Relaxed structures from a DFT study of the reaction MoF5* → MoF4* + F* on Mo(110) precovered with 10.7 O per nm²

They can include metastable forms and reference structures, such as a clean host or a free molecule. Learned potentials proposed many of the starting structures, and made any amorphous part.

A slab (Mo64O12), relaxed in rev-vdW-DF2 with the first 32 atoms held:
76
Lattice="10.9074 0 0 -3.6358 10.2836 0 0 0 22.5" pbc="T T F"
Mo 0 0 6
Mo 2.727 0 6
Mo 5.454 0 6
Mo 8.181 0 6
Mo -0.909 2.571 6
Mo 1.818 2.571 6
Mo 4.545 2.571 6
Mo 7.272 2.571 6
Mo -1.818 5.142 6
Mo 0.909 5.142 6
Mo 3.636 5.142 6
Mo 6.363 5.142 6
Mo -2.727 7.713 6
Mo 0 7.713 6
Mo 2.727 7.713 6
Mo 5.454 7.713 6
Mo 0.909 1.285 8.226
Mo 3.636 1.285 8.226
Mo 6.363 1.285 8.226
Mo 9.089 1.285 8.226
Mo 0 3.856 8.226
Mo 2.727 3.856 8.226
Mo 5.454 3.856 8.226
Mo 8.181 3.856 8.226
Mo -0.909 6.427 8.226
Mo 1.818 6.427 8.226
Mo 4.545 6.427 8.226
Mo 7.272 6.427 8.226
Mo -1.818 8.998 8.226
Mo 0.909 8.998 8.226
Mo 3.636 8.998 8.226
Mo 6.363 8.998 8.226
Mo 2.74 0.02 10.44
Mo 3.656 5.123 10.45
Mo -2.707 7.703 10.428
Mo -0.006 7.717 10.423
Mo 7.3 2.538 10.48
Mo -0.861 2.551 10.501
Mo 1.809 2.571 10.532
Mo 4.541 2.574 10.474
Mo -1.803 5.141 10.46
Mo 6.376 5.107 10.465
Mo 0.924 5.157 10.452
Mo 2.733 7.691 10.454
Mo 5.501 7.66 10.476
Mo 4.557 10.231 10.454
Mo -3.598 10.266 10.525
Mo 1.829 10.267 10.464
Mo 8.266 3.65 12.636
Mo -0.928 6.548 12.594
Mo 1.81 6.51 12.575
Mo 3.769 8.923 12.648
Mo 1.036 9.031 12.646
Mo -1.614 9.155 12.623
Mo 9.099 0.947 12.684
Mo 6.41 1.222 12.749
Mo 3.692 1.32 12.684
Mo 5.497 3.749 12.731
Mo 2.757 3.92 12.731
Mo 0.01 4.072 12.682
Mo 7.291 6.127 12.711
Mo 4.566 6.382 12.727
Mo 6.59 8.746 12.732
Mo 0.695 1.526 13.138
O 9.807 2.642 13.7
O -2.583 7.614 13.664
O 2.198 0.448 13.842
O 10.449 0.109 13.944
O 7.672 0.2 13.921
O 4.979 0.267 13.884
O 6.891 2.845 13.897
O 4.042 2.945 13.925
O 5.92 5.401 13.92
O 3.049 5.633 13.867
O 5.036 8 13.879
O 1.311 3.222 13.983
